[PBE+D3(BJ)] LaNbS₄ (Cm), pressurized to 1 GPa: computed E_gap = 0.00 eV
[WC] TlI (thallium monoiodide), ultrathin sheet: directionally averaged hole effective mass (harmonic mean) = 0.336 m_e
[GGA-PBEsol] AlCNbTi (P6̄m2), -1% biaxial strain parallel to (0001): volume = 13.7 Å³/atom
[rSCAN] LaNi₂B₂C (lanthanum nickel borocarbide) (I4/mmm): computed E_gap = 0.00 eV
[r²SCAN] Cd3SeTe2 (Imm2): volume = 33.0 Å³/atom
[GGA-PBEsol] C₂N₅Ti₆V (R3m), +0.5% biaxial strain parallel to (0001): electronic density of states near the Fermi level (within about 0.4 eV) = 0.392 states/eV per atom, strain energy = 0.825 meV/atom, average in-plane stress (σ_xx + σ_yy)/2 (tensile > 0) = 2.938 GPa
[DFT-LDA] AsBrNaY (R3m), +1% biaxial strain parallel to (0001): strain along the (0001) plane normal = -0.846 %
[DFT-LDA] GaInSe₂, ultrathin sheet (remark: doubtful): VBM depth below vacuum = 6.14 eV
[r²SCAN] Tl2As2SnS6 (P-3), +2.4% biaxial strain in the (0001) plane, other dimensions held: electron effective mass = 0.43 m_e
[GGA-PBEsol] Ta3WC4 (R-3m), +2% uniaxial strain along [0001]: electronic density of states near the Fermi level (within about 0.2 eV) = 0.345 states/eV per atom, strain energy = 5.968 meV/atom, uniaxial stress σ (positive in tension) = 8.774 GPa
[DFT-LDA] Ga₂N₆ScY₃ (Pmmm) (remark: doubtful: it includes the strain energy of another functional's geometry): enthalpy of formation = -1.39 eV atom⁻¹
[PET-OMAD-S (machine-learned potential)] S₅Se₃Sn₄ (Cm), Cm configuration, 46% heteroatomic pairs (remark: doubtful: it includes the strain energy of another functional's geometry): enthalpy of formation = -0.40 eV atom⁻¹